Q: What does r2SCAN+rVV10 give for the reaction Ta-O + H2 → Ta-H + H-O of one molecule with one Ta-O bond in Ta₂O₅ (amorphous) (local geometry of one site selected for a low transition state: Ta–O 1.92 Å, Ta–O–Ta 132°, 5 O nearest neighbours at the attacked Ta, 2 Ta at the leaving O) (remark: not checked against measurements; a learned potential made the glass; the search is unsure in glasses with a metal)?
A: The energy of the pre-reaction complex relative to the gas-phase molecule and the bare glass is 0.13 eV.

Q: What does ωB97X-D3(BJ) give for gaseous SeCl3 (name: selenium trichloride)?
A: The zero-point vibrational energy is 0.092 eV.

Q: What does r2SCAN+rVV10 give for the Mo_6 cluster on fluorinated α-Al₂O₃(0001) (15.3 bridging F/nm²) (lowest-energy 3D or upright configuration)?
A: The shortest Mo-Mo distance in the cluster is 2.15 angstrom, the closest contact with a surface F atom is 2.53 angstrom, the net atomic charge summed over the cluster, Bader method is 0.13 e, the cluster net spin magnetic moment from Hirshfeld analysis is 0.0 μ_B and the cluster–support adhesion energy, E_adh (gas-phase cluster fixed in the adsorbed geometry as reference, positive for binding) is 0.75 eV.

Task: estimate the transition-state theory on rev-vdW-DF2//r2SCAN+rVV10 result for the reaction Mo(NMe2)4 → C8H23MoN4* + H* (by C-H scission, on the surface's metal atoms; Mo(NMe2)4 = tetrakis(dimethylamido)molybdenum) at a full inhibitor layer of aniline (bound by aniline → C6H6N* + ½ H2; 4.5 per nm²) on bare (100) face of TiN (A = 1.78 nm², P = 10 Pa) (remark: not checked against measurements; from a constrained structure, not a true saddle; its electronic state is in doubt; the inhibitors move aside, over an unknown barrier; with estimated vibrations).
Answer: log k (base 10, k in s⁻¹) for the surface reaction from the adsorbed state at 250 °C -34.3